DFT results

formula; case; theory; remark; result
one S atom replacing one Al atom 1.1 Å under the Al-terminated (110) face of Al3Ti; -; RPBE on rescaled rev-vdW-DF2 geometries; the same calculation in rev-vdW-DF2 missed its lab check on pure metals; "S_Al defect formation energy with chemical potentials from gas-phase H2S minus H2 for S and the elemental solid for Al 0.21 eV; E_segr from a like site at 4.0 Å depth to this site (negative if exothermic) 0.11 eV"
NbSi2(10-12) slab with one Al atom substituted at the Nb site 4.1 Å below its Si-terminated surface; -; r²SCAN+rVV10 on rescaled rev-vdW-DF2 geometries; the same calculation in rev-vdW-DF2 missed its lab check on pure metals; formation energy of substitutional Al on the Nb site (referenced to the elemental solids) 3.30 eV
Mo in place of one Si atom 3.1 Å below the Ni-terminated δ-Ni2Si(100) surface; axes b < a < c; RPBE on rescaled rev-vdW-DF2 geometries; "the same calculation in rev-vdW-DF2 missed its lab check on pure metals; the clean slab may be magnetic"; formation energy of substitutional Mo on the Si site (referenced to the elemental solids) 2.73 eV
single S-for-Ir substitution 4.4 Å under the mixed Al–Ir termination of IrAl(110); -; r²SCAN+rVV10 on rescaled rev-vdW-DF2 geometries; the same calculation in rev-vdW-DF2 missed its lab check on pure metals; S_Ir defect formation energy with chemical potentials from gas-phase H2S minus H2 for S and the elemental solid for Ir 4.26 eV
As-doped stepped Mo(321) (one dopant atom on the Mo site 2.3 Å below the surface); -; RPBE on rescaled rev-vdW-DF2 geometries; the same calculation in rev-vdW-DF2 missed its lab check on pure metals; "ΔE_sub (As from AsH3(g) − 3/2 H2(g), Mo to Mo(s)) 0.32 eV; E_segr from a like site at 4.0 Å depth to this site (negative if exothermic) 0.13 eV"
B in place of one Al atom 4.3 Å below the Al/Rh-terminated RhAl(110) surface; -; r²SCAN+rVV10 on rescaled rev-vdW-DF2 geometries; the same calculation in rev-vdW-DF2 missed its lab check on pure metals; ΔE_sub (B from BH3(g) − 3/2 H2(g), Al to Al(s)) 2.03 eV
Cu substituting for one Al atom in the outermost atomic layer of Al-terminated Al3Ta(110); -; RPBE on rescaled rev-vdW-DF2 geometries; the same calculation in rev-vdW-DF2 missed its lab check on pure metals; "formation energy of substitutional Cu on the Al site (referenced to the elemental solids) 0.40 eV; E_segr from a like site at 5.3 Å depth to this site (negative if exothermic) -0.07 eV"
substitutional Ti at the Cu site 1.0 Å below the Al-terminated θ-CuAl2(001) surface; -; RPBE on rescaled rev-vdW-DF2 geometries; the same calculation in rev-vdW-DF2 missed its lab check on pure metals; "formation energy of substitutional Ti on the Cu site (referenced to the elemental solids) 0.61 eV; E_segr from a like site at 3.5 Å depth to this site (negative if exothermic) -0.59 eV"
S in place of one Cu atom 2.1 Å below the Cu(111) surface; -; r²SCAN+rVV10 on rescaled rev-vdW-DF2 geometries; the same calculation in rev-vdW-DF2 missed its lab check on pure metals; "S_Cu defect formation energy with chemical potentials from gas-phase H2S minus H2 for S and the elemental solid for Cu 0.66 eV; E_segr from a like site at 4.1 Å depth to this site (negative if exothermic) -0.06 eV"
Pt in place of one Si atom 4.9 Å below the Ni/Si-terminated NiSi(111) surface; axes b < a < c; RPBE on rescaled rev-vdW-DF2 geometries; the same calculation in rev-vdW-DF2 missed its lab check on pure metals; formation energy of substitutional Pt on the Si site (referenced to the elemental solids) 1.23 eV
O in place of one Al atom 2.1 Å below the Al/Ru-terminated RuAl(110) surface; O relaxes off the site; r²SCAN+rVV10 on rescaled rev-vdW-DF2 geometries; "the same calculation in rev-vdW-DF2 missed its lab check on pure metals; the slab may have a lower magnetic state"; "O_Al defect formation energy with chemical potentials from gas-phase H2O minus H2 for O and the elemental solid for Al 4.60 eV; E_segr from a like site at 4.2 Å depth to this site (negative if exothermic) -0.13 eV"
single O_Si defect in the first atomic layer of Co/Si-terminated CoSi(100); O shifts off the site during geometry optimization; RPBE on rescaled rev-vdW-DF2 geometries; "the same calculation in rev-vdW-DF2 missed its lab check on pure metals; the clean slab may be magnetic"; O_Si defect formation energy with chemical potentials from gas-phase H2O minus H2 for O and the elemental solid for Si 2.34 eV